Compound	Space group	Theory	Result	experimental value
Ce-Rh-Pt compound CeRhPt2	P3121	r²SCAN	bulk modulus 188 GPa	-
Li2B4O7 (LTB)	Pmn21	r²SCAN	formation energy -2.51 eV per atom	Li2B4O7 (I41cd): formation enthalpy -3363.9 kJ/mol
titanium aluminum silicide TiAl2Si	I-4m2	PBE	bulk modulus 117 GPa	-
potassium beryllium vanadium oxide KBeVO4	I-4	HSE06	calculated band gap 5.07 eV	-
SrHf3C2N2	R-3m	r²SCAN	volume 13.4 Å³ per atom	-
GdNiO3 (gadolinium nickelate)	Pnma	r²SCAN	energy to give off O2 2.67 eV per molecule; mass that the first step gives off as O2 3.0 %	-
CsCrBr3 (cesium chromium tribromide)	P21/c	r2SCAN+rVV10	largest atomic moment 3.52 μB; magnetisation 0.00 T; lead of parallel spins over the best other order -2 meV per magnetic atom	-
magnesium manganese nitride MgMn2N2	C2/m	r²SCAN	volume 10.5 Å³ per atom	-